First-principles data

## orthorhombic Al5NP4 in Imm2
PET-OMAD-S (machine-learned potential) results
lowest optical phonon at the zone centre (negative if imaginary): 103.1 cm⁻¹

## rhombohedral GeSe in R3m
PET-OMat-S (machine-learned potential) results
lowest optical phonon at the zone centre (negative if imaginary): 109.0 cm⁻¹

## orthorhombic TlHgTe in Pnma
PET-MAD-S 1.6 (machine-learned potential) results
remark: doubtful: it relaxed to a cell whose proportions differ from the given one's by over 8%
lowest optical phonon at the zone centre (negative if imaginary): -88.40 cm⁻¹

## monoclinic VTa3S10 in Pm
PET-MAD-S 1.6 (machine-learned potential) results
remark: doubtful: it relaxed to a cell whose proportions differ from the given one's by over 8%
lowest optical phonon at the zone centre (negative if imaginary): 24.89 cm⁻¹

## hexagonal ordered Mo0.5W0.5S2 in P-6m2, -1% (0001) biaxial strain
DFT (LDA) results
lowest optical phonon at the zone centre (negative if imaginary): 33.26 cm⁻¹

## LiCu2Zn in P4/mmm
DFT-PBE results
lowest optical phonon at the zone centre (negative if imaginary): 144.8 cm⁻¹

## trigonal ZnCd2MgS4 in P3m1
DFT-PBEsol results
lowest optical phonon at the zone centre (negative if imaginary): 33.76 cm⁻¹
mean electronic relative permittivity: 5.566
long-wavelength refractive index (mean over directions): 2.359

## hexagonal Ba2LiNaP2 in P-62m
PET-OMat-S (machine-learned potential) results
lowest optical phonon at the zone centre (negative if imaginary): 56.09 cm⁻¹

## orthorhombic AlSb in Cmcm, under uniaxial strain of -3% in the [010] direction
DFT-PBEsol results
lowest optical phonon at the zone centre (negative if imaginary): 62.91 cm⁻¹

## wurtzite InN, shear strain of +2.25% between the [11-20] and [0001] directions
DFT-PBE results
lowest optical phonon at the zone centre (negative if imaginary): 83.87 cm⁻¹

## dhcp Pd in P63/mmc, +1% biaxial strain in the (0001) plane
DFT-PBE results
lowest optical phonon at the zone centre (negative if imaginary): 54.11 cm⁻¹

## In4GaN3As2 in R3m
PET-MAD-S 1.6 (machine-learned potential) results
lowest optical phonon at the zone centre (negative if imaginary): 26.71 cm⁻¹

## orthorhombic AgNO2 in Imm2, under uniaxial strain of +1.2% in the [100] direction
DFT (LDA) results
lowest optical phonon at the zone centre (negative if imaginary): 16.15 cm⁻¹

## rhombohedral NbTaLi2S6 in R3
MACE-MPA-0 (machine-learned potential) results
lowest optical phonon at the zone centre (negative if imaginary): 42.21 cm⁻¹

## trigonal AlGaHg2O4 in P-3m1
SevenNet-l3i5 (machine-learned potential) results
lowest optical phonon at the zone centre (negative if imaginary): -25.30 cm⁻¹

## stishovite (SiO2) in P42/mnm, -3.6% uniaxial strain along [110], other dimensions held
DFT-PBEsol results
lowest optical phonon at the zone centre (negative if imaginary): 202.5 cm⁻¹
mean electronic relative permittivity: 3.432
observed: unstrained SiO2 (amorphous): electronic permittivity = 2.13 (293 K, square of refractive index)